Task: estimate the G0W0 from r2SCAN result for InNbF8 in P-1.
Answer: computed G0W0 band gap 9.22 eV

Task: estimate the PET-MAD, on structures that it relaxed and DFT didn't result for the (100) surface of Sc₆Rh₈Pb₃ in P4/mmm, tetragonal (remark: on the Sc7Rh8Pb2 side of (100), O next to Rh and Sc, H to Rh).
Answer: E_ads(dissociated H₂O, adjacent fragments, MLIP//MLIP) -2.82 eV

Q: What does r2SCAN+rVV10, against HSE06's band edges give for interstitial H in SiAs in P63/mmc?
A: The donor transition level below the conduction band minimum is 0.58 eV, the acceptor level above the VBM is 0.37 eV, the deepest defect level measured from the nearest band edge is 0.37 eV and the formation energy of interstitial H⁺ with the Fermi level at the valence band maximum (H₂ gas reference) is 1.31 eV.

Task: estimate the r2SCAN meta-GGA result for Li₂AcPt₃ in P6/mmm, hexagonal.
Answer: K0 111 GPa

Task: estimate the r2SCAN meta-GGA result for Ti₂TaC₂Bi in P6₃/mmc, hexagonal.
Answer: net spin moment 0.00 Bohr magnetons per atom

Q: What does r2SCAN meta-GGA give for carborundum in P2₁, monoclinic?
A: The electron density-of-states effective mass is 0.66 m_0, the hole density-of-states effective mass is 1.12 m_0, the smallest vertical gap to the next band up among states near the conduction band edge is 0.15 eV, the electron effective mass in the lightest direction is 0.30 m_0, the m*e along the heaviest axis is 0.58 m_0 and the abs(Ec↑ − Ec↓) is 0.00 eV.
Experiment gives SiC (α, wurtzite, P63mc) an electron mass of 0.6 m_e.

Q: What does r2SCAN meta-GGA give for Hf₂NiSi₄SbTe in Cmmm, orthorhombic?
A: The net spin moment is 0.00 Bohr magnetons per atom.

Task: estimate the r2SCAN meta-GGA result for willemite-type zinc orthogermanate.
Answer: D_calc 4.78 g cm⁻³, energy relative to competing phases 8 meV per atom and cohesive energy 4.34 eV atom⁻¹
Experimentally, it has a density of 4.82 g/cm³ (hexagonal).